Computed values

| Crystal | Symmetry | Method | Remark | Energy of mixing from NaSi2N3 and LiSi2N3 in the Cmc21 structure [meV/atom] |
|---|---|---|---|---|
| NaLiSi4N6 | Cm | PBE | doubtful: it includes the strain energy of another functional's geometry | 11.87 |